r²SCAN gives orthorhombic GeN$_{2}$Zn (Pna2$_{1}$, No. 33) (uniaxial strain ∥ [100]: +2.25%) a longest center-to-vertex distance in the N coordination polyhedron of 2.061 Å and an average Poisson strain of -0.544 %.

r²SCAN+D3(BJ) gives C32H34N2O2S2 (P-1) (at 3 GPa) a longest center-to-vertex distance in the N coordination polyhedron of 1.441 Å and a relative volume variation of -13.81 %.

r²SCAN predicts that C$_{2}$N$_{3}$Ta$_{2}$W$_{3}$ (Amm2, No. 38) ((010) biaxial strain, ε = -1.5%) has a longest center-to-vertex distance in the N coordination polyhedron of 2.210 Å and a strain perpendicular to the (010) plane of 0.816 %.

r²SCAN+D3(BJ) gives C5H5N3O (P-1) a longest center-to-vertex distance in the N coordination polyhedron of 1.335 Å.

r²SCAN+D3(BJ) gives C$_{28}$H$_{14}$Cl$_{2}$N$_{4}$ (P$\bar{1}$, No. 2) a longest center-to-vertex distance in the N coordination polyhedron of 1.322 Å.

r²SCAN gives C$_{2}$In$_{12}$NP$_{3}$ (P1, No. 1) ((001) biaxial strain, ε = +2.4%) a longest center-to-vertex distance in the N coordination polyhedron of 2.473 Å and a strain perpendicular to the (001) plane of -2.192 %.

r²SCAN predicts that Ta3N5 (Cmcm) has a longest center-to-vertex distance in the N coordination polyhedron of 2.265 Å.

r²SCAN predicts that CLa$_{2}$NNi$_{4}$Sb$_{2}$ (C2/m, No. 12) (uniaxial strain ∥ [010]: +0.75%) has a longest center-to-vertex distance in the N coordination polyhedron of 1.898 Å and an average Poisson strain of -0.241 %.

r²SCAN predicts that C13H11Br2N2Sb (Cm) (at 8 GPa) has a longest center-to-vertex distance in the N coordination polyhedron of 1.345 Å.

r²SCAN predicts that ordered Ta$_{0.25}$Nb$_{0.75}$N (P2$_{1}$/m, No. 11) (P = 3 GPa) has a longest center-to-vertex distance in the N coordination polyhedron of 2.404 Å and a relative volume variation of -0.949 %.

r²SCAN gives Ba2AuN (Cmcm) a longest center-to-vertex distance in the N coordination polyhedron of 2.865 Å.

rVV10 predicts that C$_{46}$H$_{26}$Br$_{6}$N$_{8}$O$_{12}$ (P$\bar{1}$, No. 2) (P = 1 GPa) has a longest center-to-vertex distance in the N coordination polyhedron of 1.354 Å and a relative volume variation of -5.817 %.

r²SCAN+D3(BJ) predicts that C$_{6}$H$_{11}$NO$_{5}$ (P1, No. 1) (uniaxial strain ∥ [010]: +1.5%) has a longest center-to-vertex distance in the N coordination polyhedron of 1.052 Å and an average Poisson strain of -0.401 %.

HSE06+D3 gives C$_{8}$H$_{6}$N$_{2}$O$_{2}$S$_{4}$ (P$\bar{1}$, No. 2) (P = 6 GPa) a longest center-to-vertex distance in the N coordination polyhedron of 1.433 Å and a relative volume variation of -22.21 %.

r²SCAN+D3(BJ) predicts that C$_{2}$H$_{6}$N$_{10}$S$_{2}$ (P$\bar{1}$, No. 2) has a longest center-to-vertex distance in the N coordination polyhedron of 1.362 Å.

r²SCAN+D3(BJ) gives C$_{12}$H$_{12}$N$_{2}$Te$_{2}$ (P$\bar{1}$, No. 2) (uniaxial strain ∥ [001]: +1.5%) a longest center-to-vertex distance in the N coordination polyhedron of 1.339 Å and an average Poisson strain of -0.527 %.